[TASK] Zn at the Ga site near the GaN(0001) interface with Al2O3 on top, 3.4 Å from the Al2O3/Ga-face GaN(0001) interface (interface 1), on the GaN side (remark: one site in one model; shallow levels aren't counted): lowest-energy charge state with the Fermi level at the GaN valence band edge = 0.00 e, thermodynamically stable charge state at EF = E_CBM in GaN = -1 e
[HISS] O monovacancy near the interface of Al2O3-capped, In-terminated InP(001), 1.1 Å into the amorphous Al2O3 from interface 1, the upper cation-terminated (001) face of InP against Al2O3, at a site bonded to 2 Al + 1 In (remark: one site in one model; the same calculation in HSE06 missed its lab check): +1/0 trap level above the InP valence band edge = 1.38 eV
[HSE06 hybrid DFT] theta-Al2O3, Mg on the Al site paired with H in an interstitial position (Mg_Al–H_i), charge +1, spin 1/2, on the Al site with 6 O at a mean 1.93 Å, about C1 symmetry, nucleus: O with 3 Al at 1.76 to 1.90 Å, 2.94 Å from the atom with the most spin (remark: HSE06, which gave the structure, may spread the hole too far): p-orbital spin population in the atom's PAW sphere = 0.036 electrons
[r²SCAN + transition-state theory] V_O filled by one H in amorphous In-Y-O, In:Y = 5:1, averaged over sites (remark: a learned potential made the glass; not checked against measurements; in r2SCAN it would probably ionise first at some sites): lg(k/s⁻¹) for the lowest-barrier H jump from metal to metal at 100 °C in charge state +1 = -4.8, lg(k/s⁻¹) for the lowest-barrier H jump from metal to metal at 250 °C in charge state +1 = 0.4, lg(k/s⁻¹) for the lowest-barrier H jump from metal to metal at 400 °C in charge state +1 = 3.3
[r²SCAN with half a core hole] a-In–Ga–Zn–O with cation ratio In:Ga:Zn = 1:4:1, O atom (neighbours Ga at 1.81 Å (which has 4 O), Zn at 1.92 Å (4 O), Zn at 1.97 Å (4 O); 2.63 Å from the defect) at an O vacancy (charge +2; the missing O was bonded to 2 Ga and 2 Zn; nearest metals Ga at 2.0 Å, Zn at 2.4 Å, Ga at 2.8 Å, Zn at 2.9 Å and Zn at 3.3 Å), 1 eV broadening applied, energy calibrant: measured ZnO peak (remark: such values missed their lab check; a learned potential made the glass): X-ray absorption peak energy Ep (O K edge, 5th of 6 peaks) = 542.3 eV, X-ray absorption peak energy Ep (O K edge, 6th of 6 peaks) = 545.5 eV
[HSE06 hybrid DFT] w-AlN, Ni on the Al site (Ni_Al), charge 0, spin 3/2, about C3v symmetry, nucleus: Al with 4 N at 1.89 to 1.90 Å, 3.07 Å from the atom with the most spin, mean of 3 alike (remark: the isotropic part lacks core polarization): ²⁷Al Fermi contact coupling A_iso = 0.43 MHz, ²⁷Al dipolar hyperfine coupling b (A∥ = a_iso + 2b) = 0.63 MHz
[DD-r²SCAN] rhombohedral LaAlO3 (R-3c), vanadium on the Al site, charge-state-specific ground-state geometry (remark: rough, as the host's stress is far from linear; not checked against measurements): Ω_rel for q = +1 with EF at the valence-band maximum = 3.4 Å³, Ω_rel for q = +1 with EF at the conduction-band minimum = 2.1 Å³
[harmonic transition-state theory on optB88-vdW//rev-vdW-DF2] surface step Ir(CH2CHCH2)* + H* → Ir* + CH3CHCH2* on the Ir(100) surface (remark: the same calculation in rev-vdW-DF2 missed its lab check on barriers; the saddle is only one stage's, and another may be higher; DFT didn't follow the whole path; an earlier saddle may be higher): 200 °C forward rate constant per site at unit coverages, log10(k/s⁻¹) = 0.6, 300 °C forward rate constant per site at unit coverages, log10(k/s⁻¹) = 2.7, 400 °C forward rate constant per site at unit coverages, log10(k/s⁻¹) = 4.2, log₁₀(k_−1/s⁻¹), reverse step, per site with θ = 1 for each reacting adsorbate, T = 300 °C = 7.0
[r²SCAN ΔSCF on r²SCAN+rVV10 geometries] fluorinated wurtzite ZnO(10-10), with 11.9 F per nm², O atom (bonded to H and C; donating an H bond to O) of intact adsorbed acetic acid, coverage 0.75 per nm² (remark: its lab check passed, but had no case like this; the surface is metastable, as it has a lower form): O 1s binding energy (referenced to the vacuum level of the adsorbate-free surface, calibrated to one measured line) = 539.39 eV, ΔEB(O 1s) relative to the substrate line = 2.21 eV, O 1s initial-state shift vs. the substrate line = 0.61 eV, core-hole screening contribution to the O 1s BE shift relative to the substrate signal = 1.60 eV
[r2SCAN meta-GGA] BaTiO3 (P4mm), tetragonal perovskite, uniaxial tension along [111], other stresses relaxed (remark: in r2SCAN the structure is unstable, or nearly so, even before it's strained): true stress at 8.1% elongation = 11.9 GPa
[r2SCAN meta-GGA] cubic GaSb, Sn on the Sb site (Sn_Sb), q = -1: isotropic on-site force constant of Sn = 10.1 eV/Å²
[r2SCAN meta-GGA] extra Bi atom in porous organosilicate dielectric (SiCOH) with 2 CH3 : 3 Si, q = +1, ensemble mean over amorphous models, lowest-energy site in each (remark: this method missed its lab check; the glass is a bond-switching model): nearest-neighbour distance from Bi = 2.03 Å
[PBEsol on HSE06 geometries] alpha-quartz SiO2 (P3221), S on the O site paired with a Si-site vacancy (S_O–V_Si), charge -1, spin 1/2, about C1 symmetry, nucleus: Si with 4 O at 1.62 to 1.83 Å and 1 S at 2.26 Å, 2.26 Å from the atom with the most spin (remark: this charge is never the stable one; the isotropic part lacks core polarization): isotropic ²⁹Si hyperfine parameter A_iso = 14.0 MHz, anisotropic ²⁹Si hyperfine constant b (A∥ = a + 2b) = -1.24 MHz
[binary-encounter-Bethe (BEB) theory on G0W0 levels//ωB97X-D3(BJ)] gaseous CuCp2, name: bis(cyclopentadienyl)copper (remark: not checked against measurements): electron-impact TICS at 50 eV = 26.1 Å², electron-impact TICS at 70 eV = 27.8 Å², electron-impact TICS at 100 eV = 27.3 Å², electron-impact TICS at 200 eV = 22.4 Å², electron-impact TICS at 500 eV = 13.7 Å², electron-impact TICS at 1000 eV = 8.51 Å²
[r²SCAN+rVV10 with HSE06 band edges + a polaron self-interaction correction] Mg3CdTe4 (P-43m), Li on the Cd site (Li_Cd), chemically ordered alloy (remark: this method missed its lab check on levels): zero-phonon line for electron capture in charge state 0 = 2.17 eV, relaxation energy E_rel (electron capture, initial charge 0) = 0.56 eV, average phonon energy for electron capture in charge state 0 = 23 meV, lower bound to the Huang-Rhys S factor for electron capture at a centre in charge state 0 = 24.8, configuration-coordinate crossing-point barrier for electron capture by the 0 charge state = 1.15 eV, spectral width of the emission at room temperature (e⁻ capture, initial q = 0) = 0.41 eV
[ωB97M-V//ωB97X-D3(BJ)] gaseous Nb(O)HEt, name: ethylhydridooxoniobium (remark: not checked against measurements): adiabatic EA (anion rearranges during geometry optimization) = 1.05 eV